Calculated properties

## Ge2Mn2Zr [I4/mmm], (1 0 0)-oriented surface, film thickness 5.6 Å
PBEsol results
remark: doubtful
average DOS within approximately ±0.2 eV of the Fermi level: 0.897 states/eV per atom

## Si3Yb5 [P6_3/mcm], (10-11)-oriented surface, film thickness 11.9 Å
HISS results
average DOS within approximately ±0.2 eV of the Fermi level: 0.377 states/eV per atom

## Pd4Si, (101)-oriented film, thickness t ≈ 9 Å
PBEsol results
average DOS within approximately ±0.2 eV of the Fermi level: 0.446 states/eV per atom

## Al2NiSc, (001)-oriented film, thickness of about 13 Å, with substitution of the outermost Al by Sn
r2SCAN results
remark: doubtful: the average over energy may be far from the value at the Fermi level itself, and can even change the other way
average DOS within approximately ±0.2 eV of the Fermi level: 0.693 states/eV per atom

## LaPd4Sn6 [I-42m], (0 0 1)-oriented surface, film thickness 15.0 Å
r2SCAN results
average DOS within approximately ±0.2 eV of the Fermi level: 0.435 states/eV per atom

## Ga2NSc6 [Fm-3m], (1 1 1)-oriented surface, film thickness 5.0 Å
HSEsol results
average DOS within approximately ±0.2 eV of the Fermi level: 1.020 states/eV per atom

## AgCrSe3Sn [Cmcm], (0 1 0)-oriented surface, film thickness 21.5 Å
r2SCAN results
average DOS within approximately ±0.2 eV of the Fermi level: 0.116 states/eV per atom
spin polarisation of the electronic states near the Fermi level: 82.87 %
largest on-site spin moment: 3.076 μ_B

## TiNi2Cu [Pmmn], (100) surface, 8.3 Å film
PBEsol results
average DOS within approximately ±0.2 eV of the Fermi level: 0.663 states/eV per atom